Calculated properties

When H2O adsorbed on a full inhibitor layer of butyl(dimethylamino)dimethylsilane (bound by SiMe2(nBu)(NMe2) → SiC8H20N* + ½ H2; 2.0 per nm²) on bare W(110) surface (1.48 nm² surface unit cell, gas-phase pressure of 10 Pa) is calculated with transition-state theory on r2SCAN+rVV10 (remark: this method missed its lab check on layers' densities and losses), the log10 of the fractional coverage of physisorbed or chemisorbed intact molecules in equilibrium with the gas at 250 °C, not counting reactions is -9.1. When MoCl5 adsorbed on a full inhibitor layer of pyridine (bound by pyridine → C5H4N* + ½ H2; 5.2 per nm²), less one molecule per cell, on bare c-TaN(100) (distorted) (1.54 nm² surface unit cell, gas-phase pressure of 10 Pa) is calculated with transition-state theory on optB88-vdW//r2SCAN+rVV10 (remark: not checked against measurements; each molecule is taken to wait as the bound ion; its electronic state is in doubt; the adsorbed precursor is ionized, so this holds only at about one per cell; the ideal slab's distortion is peculiar to this cell; with estimated vibrations), the log10 of the fractional coverage of physisorbed or chemisorbed intact molecules in equilibrium with the gas at 400 °C, not counting reactions is 0.0. When (cyclopentadienyl)tris(dimethylamido)zirconium adsorbed on a full inhibitor layer of (dimethylamino)trimethylsilane (bound by SiMe3(NMe2) + H* → SiC3H9* + C2H7N; 2.8 per nm²), less one molecule per cell, on a-SiO2 (4.1 OH/nm²) (1.45 nm² surface unit cell, gas-phase pressure of 10 Pa) is calculated with transition-state theory on ωB97M-V//r2SCAN+rVV10 (remark: not checked against measurements; one patch of a glass that a learned potential made; the slab has a lower form; with estimated vibrations), the log10 of the fractional coverage of physisorbed or chemisorbed intact molecules in equilibrium with the gas at 250 °C, not counting reactions is -8.0. When tetrakis(dimethylamido)hafnium adsorbed on a full inhibitor layer of pinacolborane (bound by HBpin + H* → BC6H12O2* + H2; 1.7 per nm²) on amorphous Si3N4 with 4.3 NH2 and 4.3 NH per 100 Å² of surface (1.16 nm² surface unit cell, gas-phase pressure of 10 Pa) is calculated with transition-state theory on rev-vdW-DF2//r2SCAN+rVV10 (remark: not checked against measurements; one patch of a glass that a learned potential made; the slab has a lower form; with estimated vibrations), the log10 of the fractional coverage of physisorbed or chemisorbed intact molecules in equilibrium with the gas at 250 °C, not counting reactions is -8.9. We ran transition-state theory on r2SCAN+rVV10 on bis(ethylbenzene)molybdenum adsorbed on pristine amorphous Al2O3 (1.11 nm² surface unit cell, gas-phase pressure of 10 Pa) (remark: crowded by its periodic images; includes a rearrangement of the surface; one patch of a glass that a learned potential made) and found that its log10 of the fractional coverage of physisorbed or chemisorbed intact molecules in equilibrium with the gas at 250 °C, not counting reactions is -0.2. We ran transition-state theory on optB88-vdW//r2SCAN+rVV10 on Mo(CO)6 adsorbed on a full inhibitor layer of butyltrihydroxysilane (bound by Si(nBu)(OH)3 → SiC4H11O3* + ½ H2; 5.6 per nm²) on clean (100)-oriented TiN surface (1.78 nm² surface unit cell, gas-phase pressure of 10 Pa) (remark: not checked against measurements; with estimated vibrations) and found that its log10 of the fractional coverage of physisorbed or chemisorbed intact molecules in equilibrium with the gas at 250 °C, not counting reactions is -9.2. When tricarbonyl(trimethylenemethane)ruthenium adsorbed on a full inhibitor layer of 1-octanethiol (bound by OctSH → C8H17S* + ½ H2; 5.7 per nm²), less one molecule per cell, on bare Ru(0001) surface (1.57 nm² surface unit cell, gas-phase pressure of 10 Pa) is calculated with transition-state theory on rev-vdW-DF2//r2SCAN+rVV10 (remark: not checked against measurements; the reference layer relaxed to a lower form; with estimated vibrations), the log10 of the fractional coverage of physisorbed or chemisorbed intact molecules in equilibrium with the gas at 250 °C, not counting reactions is -11.7. When H2 adsorbed on a full inhibitor layer of 3-hexyne (bound by hexyne + H* → C6H11*; 2.8 per nm²) on wurtzite CoO(0001) with 5.7 bridging OH per nm² (a model of cobalt's native oxide) (1.40 nm² cell, gas at 10 Pa) is calculated with transition-state theory on r2SCAN+rVV10 (remark: this method missed its lab check on layers' densities and losses), the log10 of the fractional coverage of physisorbed or chemisorbed intact molecules in equilibrium with the gas at 250 °C, not counting reactions is -6.4. We ran transition-state theory on ωB97M-V//r2SCAN+rVV10 on H2O adsorbed on a full inhibitor layer of butanoic acid (bound by nPrCOOH + OH* → C4H7O2* + H2O; 5.0 per nm²) on a-HfO2 (6.7 OH/nm²) (1.19 nm² surface unit cell, gas-phase pressure of 10 Pa) (remark: r2SCAN+rVV10 missed its lab check on layers' densities and losses; one patch of a glass that a learned potential made) and found that its log10 of the fractional coverage of physisorbed or chemisorbed intact molecules in equilibrium with the gas at 250 °C, not counting reactions is -4.7. We ran transition-state theory on rev-vdW-DF2//r2SCAN+rVV10 on tricarbonyl(trimethylenemethane)ruthenium adsorbed on a full inhibitor layer of (dimethylamino)trimethylsilane (bound by SiMe3(NMe2) + H* → SiC3H9* + C2H7N; 3.4 per nm²) on Si(100)-2×1 fully covered by H–Si–Si–OH dimers with the same orientation along the row (1.18 nm² surface unit cell, gas-phase pressure of 10 Pa) (remark: not checked against measurements; with estimated vibrations) and found that its log10 of the fractional coverage of physisorbed or chemisorbed intact molecules in equilibrium with the gas at 250 °C, not counting reactions is -11.2. When MoCl5 adsorbed on a full inhibitor layer of (dimethylamino)dimethyl(3,3,3-trifluoropropyl)silane (bound by SiMe2(C2H4CF3)(NMe2) → SiC7H15NF3* + ½ H2; 2.0 per nm²) on bare Mo(110) surface (1.54 nm² surface unit cell, gas-phase pressure of 10 Pa) is calculated with transition-state theory on optB88-vdW//r2SCAN+rVV10 (remark: not checked against measurements; the adsorbed precursor is ionized, so this holds only at about one per cell; with estimated vibrations), the log10 of the fractional coverage of physisorbed or chemisorbed intact molecules in equilibrium with the gas at 400 °C, not counting reactions is 0.0. When bis(ethylcyclopentadienyl)ruthenium adsorbed on a full inhibitor layer of butylsilane (bound by SiH3(nBu) → SiC4H11* + ½ H2; 6.1 per nm²) on bare Cu(111) (1.48 nm² cell, gas at 10 Pa) is calculated with transition-state theory on r2SCAN+rVV10 (remark: not checked against measurements; with estimated vibrations), the log10 of the fractional coverage of physisorbed or chemisorbed intact molecules in equilibrium with the gas at 250 °C, not counting reactions is -10.8. When tetrakis(dimethylamido)hafnium adsorbed on a full inhibitor layer of aniline (bound by aniline → C6H6N* + H*; 3.6 per nm²) on clean CoSi2(111) terminated by a Si-Co-Si trilayer (1.10 nm² surface unit cell, gas-phase pressure of 10 Pa) is calculated with transition-state theory on optB88-vdW//r2SCAN+rVV10 (remark: not checked against measurements; with estimated vibrations), the log10 of the fractional coverage of physisorbed or chemisorbed intact molecules in equilibrium with the gas at 250 °C, not counting reactions is -6.4.